Si: silicon with 1 Pd and 2 H added, and 1 Si removed, in charge state −1, structure 606cb8 was studied in r2SCAN meta-GGA, where its energy change from the start equals -0.96 eV.